When a substitutional Mg impurity at the Ag site in a sheet of Ag₂TcBr₆ (1 in 8) is calculated with DFT (PBEsol), the ΔE_sub is -3.32 eV. We ran hybrid DFT (HSE06) on a substitutional W impurity at the Ge site in germanium(IV) selenide in No. 122 (1 in 10) and found that its ΔE_sub is 1.39 eV. When a substitutional Pd impurity at the Co site in Fe₂Co in No. 187 (1 in 18) is calculated with optPBE-vdW (remark: doubtful: it includes the strain energy of another functional's geometry), the ΔE_sub is 1.34 eV. When a substitutional Sb impurity at the Zr site in reidite (zirconium orthosilicate) in No. 88 (1 in 4) is calculated with BLYP (remark: doubtful: it includes the strain energy of another functional's geometry), the ΔE_sub is 8.35 eV. We ran SCAN+rVV10 on a substitutional Zr impurity at the In site in B1 indium(III) phosphide (1 in 16) (remark: doubtful: it includes the strain energy of another functional's geometry) and found that its ΔE_sub is -2.39 eV. We ran hybrid DFT (HSE06) on a substitutional In impurity at the Zn site in MgZn₂S₃ in No. 8 (1 in 10) (remark: doubtful: it includes the strain energy of another functional's geometry) and found that its ΔE_sub is 1.99 eV. We ran DFT (r2SCAN) on a substitutional Cl impurity at the Se site in Sn₃SeTe₂ in No. 164 (1 in 4) (remark: doubtful) and found that its ΔE_sub is 0.14 eV. When a substitutional Ge impurity at the In site in RhCu₂In in No. 123 (1 in 8) is calculated with hybrid DFT (HSE06), the ΔE_sub is -0.05 eV. When a substitutional Pb impurity at the Al site (site 2 of 3) in La₂PtCu₃Al₄ in No. 21 (1 in 12) is calculated with MS-B86bl (remark: doubtful: it includes the strain energy of another functional's geometry), the ΔE_sub is 0.35 eV. We ran DFT (r2SCAN) on a substitutional Rb impurity at the K site (next to 4 Bi, 1 K and 6 Na) in ordered K₁.₅Na₁.₅Bi in No. 156 (1 in 12) and found that its ΔE_sub is 0.16 eV. When a substitutional Al impurity at the Sn site in In₂SnTeO₈ in No. 65 (1 in 4) is calculated with PET-OMat-S (machine-learned potential), the ΔE_sub is -1.43 eV. When a substitutional Ni impurity at the Ag site in RbAgZnSe₂ in No. 12 (1 in 6) is calculated with hybrid DFT (HSE06) (remark: doubtful: it includes the strain energy of another functional's geometry), the ΔE_sub is 0.01 eV. We ran DFT (PBEsol) on a substitutional Lu impurity at the Bi site (site 2 of 2) in β-bismuth orthotantalate (1 in 4) and found that its ΔE_sub is -5.70 eV. When a substitutional Na impurity at the In site in tetragonal AIS (1 in 8) is calculated with PET-OMat-S (machine-learned potential), the ΔE_sub is 1.17 eV. When Se substituting for As (site 1 of 5) in As5Te7I in P1 (1 in 10) is calculated with MACE-MPA-0+D3(BJ) (machine-learned potential), the ΔE_sub is 0.27 eV. We ran DFT (r2SCAN) on a substitutional vanadium impurity at the Cr site (6-fold site) in Nb₃Cr₃C in No. 227 (1 in 12) and found that its ΔE_sub is -0.46 eV.